Simulation summary

Co2Cs3Fe2O8 (space group P1) was studied in r2SCAN+U, where its ΔE_f equals -1.51 eV atom⁻¹.

CoO4Ra3 (space group C2/c) was studied in r2SCAN+U, where its ΔE_f equals -2.31 eV atom⁻¹.

Li4AmZrN4 (space group P-3m1) was studied in r2SCAN meta-GGA, where its ΔE_f equals -1.08 eV atom⁻¹.

Cu3LiS4Zr (space group P-43m) was studied in r2SCAN meta-GGA, where its ΔE_f equals -0.94 eV atom⁻¹.

Within DFT (PBE), BaF4Gd2O2 (space group P-3m1) is found to have a ΔE_f of -3.77 eV atom⁻¹.

BiCsMg (space group P4/nmm) was studied in HSEsol, where its ΔE_f equals -0.61 eV atom⁻¹.

O3Y2 (space group Pmma) was studied in r2SCAN meta-GGA, where its ΔE_f equals -3.76 eV atom⁻¹. As measured, O3Y2 (Ia-3) has a formation enthalpy of -440 kcal/mol, or -3.82 eV/atom (298 K).

vacancy-ordered double perovskite Cl6Rb2Te (space group Fm-3m) was studied in DFT (PBE), where its ΔE_f equals -1.32 eV atom⁻¹. Experiment gives Cl6Rb2Te (Fm-3m) a formation enthalpy of -1237 kJ/mol (single crystal, 298 K).

Within r2SCAN meta-GGA, Pt5SbTe4 (space group R3m) is found to have a ΔE_f of -0.38 eV atom⁻¹.

Ti2N2IF (space group P21/m) was studied in r2SCAN+rVV10, where its ΔE_f equals -1.98 eV atom⁻¹.

Within DFT (PBE), Mn2TiSi (space group Fm-3m) is found to have a ΔE_f of -0.50 eV atom⁻¹.

Li2Y3CuGe3 (space group Amm2) was studied in r2SCAN meta-GGA, where its ΔE_f equals -0.79 eV atom⁻¹.

F5RbSbTl (space group Cm) was studied in r2SCAN+rVV10, where its ΔE_f equals -2.55 eV atom⁻¹.

Within r2SCAN+rVV10, CsHfLiO3 (space group Cmcm) is found to have a ΔE_f of -2.80 eV atom⁻¹.

CuS2Sc (space group P3m1) was studied in r2SCAN meta-GGA, where its ΔE_f equals -1.47 eV atom⁻¹.

Within r2SCAN meta-GGA, TlMnFeS3 (space group C2221) is found to have a ΔE_f of -0.70 eV atom⁻¹.